DFT results

r²SCAN+rVV10 gives AlMe2(OiPr) adsorbed on bare Cu(111) (adsorbed without dissociation, 0.67/nm²) (remark: this method missed its lab check; counts from the monomer, though the vapour can be largely dimers) an adsorption energy (negative if bound) of -1.56 eV.
ωB97M-V/C-PCM//B3LYP-D4 gives the cleavage of the Si-N bond in Si(NHSiH3)3-NH2 (Si3N4 cluster model) by aqueous HF in the presence of HCl (explicit solvation by 3 extra waters, 1 molar etchant in preassociated form, associative channel) (remark: this method missed its lab check; in ωB97M-V/SMD it lies below a neighboring minimum, so is no barrier from that side) a Gibbs energy of the second transition state relative to the separated reactants (H transfer, 25 °C) of -58.0 kJ/mol.
rev-vdW-DF2 predicts that the *Al(N(CH3)2)3 + *ScI3 → *Al(N(CH3)2)3I + *ScI2 step over the Al–Sc-terminated Al3Sc (111) facet (remark: this method missed its lab check) has an activation barrier from the separately adsorbed reactants of 1.20 eV.
r2SCAN gives the 96 O atoms in a-InGaZnO4 (cooling rate 3 K/ps) (defect-free, melt-quenched sample 1) (remark: not checked against measurements; a learned potential made the glass) a mean initial-state O 1s binding-energy shift (of the 7 bonded to 2 In, 1 Ga and 1 Zn, relative to the mean of all) of -0.08 eV, a mean initial-state O 1s binding-energy shift (of the 6 bonded to 2 In and 1 Zn, relative to the mean of all) of -0.38 eV, a mean initial-state O 1s binding-energy shift (of the 3 bonded to 2 In and 2 Zn, relative to the mean of all) of 0.09 eV, a mean initial-state O 1s binding-energy shift (of the 5 bonded to 3 In and 1 Ga, relative to the mean of all) of 0.24 eV, a mean initial-state O 1s binding-energy shift (of the 3 bonded to 3 In and 1 Zn, relative to the mean of all) of 0.12 eV and a mean initial-state O 1s binding-energy shift (of the 6 bonded to 1 In and 2 Ga, relative to the mean of all) of 0.08 eV.
ωB97M-V//ωB97X-D3(BJ) gives the gas-phase unimolecular decomposition of the WCl5(SH) cation to the WCl5 cation and neutral SH (remark: not checked against measurements) a dissociation energy at 0 K of 0.82 eV.
RPBE + transition-state theory with a kT/h prefactor predicts that a Si dangling bond (backed by three Si, a centre of the Pb family) near the interface of Si(001)/Si4O5N2 system (0.9 Å into the Si from interface 1, total charge 0, reaction: Si-H + HF → Si-F + H2) (remark: one path at one site in one model; not checked against measurements) has a log10 of the zero-point-corrected reverse rate per second (at 125 °C) of -9.3 and a log10 of the zero-point-corrected reverse rate per second (at 400 °C) of 0.0.
scalar-relativistic CCSD(T) gives a free pair of neutral iron and osmium atoms (collision: head-on, energy: CM frame, electronic state: lowest found) (remark: not checked against measurements; lacks spin-orbit coupling, which matters here; less sure, as one determinant describes the pair poorly) a distance of closest approach (at 1 eV) of 1.726 Å, a distance of closest approach (at 3 eV) of 1.642 Å and a distance of closest approach (at 10 eV) of 1.465 Å.
HSE06 on r²SCAN geometries predicts that an In atom (neighbours O at 2.09, 2.12, 2.19, 2.19, 2.25 and 2.29 Å; nearest metal Ga at 2.77 Å; 2.64 Å from the defect) at interstitial H (charge 0; as H on metal; nearest metals Zn at 1.7 Å, In at 2.6 Å, In at 2.7 Å, Zn at 3.0 Å and Ga at 3.0 Å) in amorphous oxide with a metal composition of In:Ga:Zn = 3:1:2 (remark: a learned potential made the glass; the structure isn't a minimum in HSE06; this method's Ga and In couplings were 30 to 70% too small in two measured radicals; the isotropic part lacks core polarization; this form is never the stable one in HSE06) has an isotropic ¹¹⁵In hyperfine coupling of -81.6 MHz, a principal ¹¹⁵In hyperfine value (smallest in size) of -79.6 MHz, a principal ¹¹⁵In hyperfine value (middle in size) of -80.6 MHz and a principal ¹¹⁵In hyperfine value (largest in size) of -84.7 MHz.
r²SCAN+rVV10 gives polar orthorhombic (Pca21) ZrO2 with Y on 6.25% of the cation sites and compensating vacancies on 1.56% of the O sites ((111) film at -2% biaxial strain, one quasi-random Zr30Y2O63 cell, uniform polarization reversal with oxygen crossing the cation planes, through Pbcm) (remark: this method missed its lab check; real films switch at far lower fields) an intrinsic coercive field from the path's steepest slope (forward) of 13.8 MV/cm and an intrinsic coercive field from the path's steepest slope (backward) of 12.6 MV/cm.
B2GP-PLYP-D3(BJ)//ωB97X-D3(BJ) gives the gas-phase dissociative ionization e⁻ + Hf(OMe)4(NCMe) → Hf(OMe)4⁺ + MeCN + 2 e⁻ (NCMe: acetonitrile) (remark: not checked against measurements) a thermochemical threshold energy at 0 K of 9.50 eV.
HSE06-D3(BJ)//r²SCAN+rVV10 gives the reaction O-H* + HfCl4 → O-HfCl3* + HCl on (0001)-oriented 4H-SiC whose topmost Si atoms each carry one OH (surface cell area 0.98 nm²) (remark: r2SCAN+rVV10 missed its lab check on barriers; an unconfirmed saddle; on the hexagonally stacked one of this polytype's two terraces) an activation barrier (from the adsorbed state) of 0.34 eV and a transition-state energy (relative to the separated reactants) of -0.93 eV.
ωB97M-V//ωB97X-D3(BJ) predicts that the gas-phase dissociation Hf(NMe2)2⁺ → Hf(NMe2)⁺ + NMe2 (remark: not checked against measurements) has a dissociation energy at 0 K of 3.91 eV.
LAK on r²SCAN geometries gives an O atom (bonded to 1 In and 2 Ga; 3.90 Å from the defect) at an O vacancy (charge 0; the missing O was bonded to 4 In; nearest metals In at 1.9 Å, In at 2.1 Å, In at 2.2 Å, Ga at 3.3 Å and In at 3.6 Å) in amorphous indium gallium oxide with an atomic In:Ga ratio of 1:2 (remark: such values missed their lab check; a learned potential made the glass) a quadrupole coupling C_Q of ¹⁷O of 5.61 MHz.
r2SCAN predicts that 3C-SiC (space group F-43m) doped with 1.5×10²¹ cm⁻³ As occupying 3.12% of the C sites (periodic dopants in charge state q = 0, undoped lattice parameters from r2SCAN, w/o SOC) (remark: not checked against measurements) has a band velocity relative to the undoped band's (corrected for the array's band folding, at the Fermi surface) of 1.01, a spectral weight kept by the unfolded band (at the Fermi surface) of 87 %, a share of the band on As (at the Fermi surface) of 3.0 % and a share of the band on the replaced atom before doping (at the Fermi surface) of 0.9 %.
RPBE//rev-vdW-DF2 gives CH3C(CH)C(CH2)CH2* → CH3C(C)C(CH2)CH2* + H* on Ru(10-15) an activation barrier from the adsorbed reactant of 0.33 eV.
r2SCAN gives an O atom (bonded to 3 In and 1 Ga; 2.87 Å from the defect) at interstitial H (charge -1; as a hydroxyl; nearest metals Ga at 2.3 Å, In at 2.7 Å, Ga at 2.9 Å, In at 2.9 Å and Ga at 2.9 Å) in amorphous oxide with a metal composition of In:Ga:Zn = 2:2:1 (remark: not checked against measurements; a learned potential made the glass; metals trap two of the electrons, and in HSE06 such forms are almost never as stable as charge +1; without the cell's charged background, about 0.2 eV higher per unit of positive charge; with the core hole its sign may differ) an initial-state O 1s binding-energy shift (relative to its element's mean in the defect-free film) of -0.11 eV and an initial-state O 1s binding-energy shift (relative to the same atom without the defect) of -0.11 eV.